Calculated properties

formula; symmetry; case; theory; remark; result
GaB4P4Sb; I-4; neutral H interstitial, 30-atom cell, from the pure elements; r2SCAN; -; defect formation energy 2.00 eV
cubic Mn2CoGa; No. 216; -; r2SCAN+rVV10; doubtful: the average over energy may be far from the value at the Fermi level itself, and can even change the other way; "DOS within ~0.4 eV of EF 0.390 states/eV per atom; degree of spin polarisation around EF 12.59 %"
Li2MgGeTe4; I-4; neutral Ge vacancy, 32-atom cell, from the pure elements; r2SCAN+SOC; doubtful: it includes the strain energy of another functional's geometry; defect formation energy 2.84 eV
tetragonal VW; No. 129; (0 0 1) surface, 12.2 Å thick film; PBEsol; -; DOS within ~0.2 eV of EF 1.317 states/eV per atom
TaNb2WS8; P-6m2; neutral S vacancy (site 3 of 4), 48-atom cell; r2SCAN+SOC; -; DOS within ~0.4 eV of EF 0.419 states/eV per atom
RhCo; I41/amd; (100) surface, 5.4 Å film; PBEsol; -; net spin moment 1.20 μ_B/atom
Zn2InAsN4; Pmn21; -; PET-MAD-S 1.6 (machine-learned potential); -; atomic volume 12.4 A^3/atom
trigonal LuAuAl; No. 157; yttrium replacing lutetium, 1 out of 9; PBEsol; -; DOS within ~0.4 eV of EF 0.490 states/eV per atom
rhombohedral CaMgP2Se6; No. 146; two-dimensional crystal, 4 layers thick; vdW-DF-cx; -; electron band mass 0.49 m₀
hexagonal SrPtAs; No. 187; (11-20) surface, 4.3 Å thick film; PBEsol; -; work function φ 3.55 eV
monoclinic La8AuZn2; No. 12; (1 0 0) surface, 9.0 Å thick film; PET-OMAD-S (machine-learned potential); -; surface formation energy 0.76 J/m²
monoclinic Y2ZnSn; No. 11; (0 1 0) surface, 4.2 Å thick film; r2SCAN+D3(BJ)-ATM; -; work function φ 3.16 eV
monoclinic indium disilicate; No. 12; germanium replacing oxygen (site 3 of 3), 1 out of 28; HSE06; doubtful: the cell isn't fully relaxed; "calculated largest gap near EF 2.196 eV; calculated energy gap between occupied and unoccupied states 2.196 eV"
monoclinic GaSnBi; No. 8; -; LDA; -; calculated band gap 0.00 eV
In8N3As5; I-4m2; neutral As vacancy (site 1 of 2), 32-atom cell; r2SCAN+D3(BJ)-ATM; -; DOS within ~0.4 eV of EF 0.157 states/eV per atom
Zr10Ti2PdIn3; P4mm; middle pair; HSE06; doubtful: it includes the strain energy of another functional's geometry; pair binding energy (negative = bound) -0.242 eV
monoclinic Ga5AlN2P4; No. 8; neutral phosphorus-on-gallium antisite defect (site 5 of 5), 36-atom simulation cell, with respect to the elemental phases; r2SCAN; -; defect formation energy 2.42 eV
Co3Pd; I4/mmm; -; PBEsol+DMFT; -; "maximum PM-phase persistent d-shell moment 1.406 μB; highest instantaneous on-site magnetic moment of the d electrons 1.811 μB; quasiparticle mass renormalization 4.399"
rutile-type palladium(II) fluoride; No. 136; (0 0 1) surface, 3.5 Å thick film; WC; doubtful: it includes the strain energy of another functional's geometry; surface formation energy 0.73 J/m²
Ba2AgSn2; C2/m; -; OFR2; doubtful: it includes the strain energy of another functional's geometry; E_f -0.62 eV/atom
delta′-Ti2N; I41/amd; W substituting for Ti, 1 in 20; r2SCAN; -; DOS within ~0.4 eV of EF 0.481 states/eV per atom
CaZr2Pd9; P4/mmm; -; EV93; -; DOS within ~0.4 eV of EF 0.407 states/eV per atom
2Ha-tantalum diselenide; -; copper replacing tantalum, 1 out of 8; rVV10; -; DOS within ~0.4 eV of EF 0.554 states/eV per atom
hexagonal WVS2Te2; No. 187; indium replacing vanadium, 1 out of 4; PBEsol; doubtful: it includes the strain energy of another functional's geometry; substitution energy E_sub 2.76 eV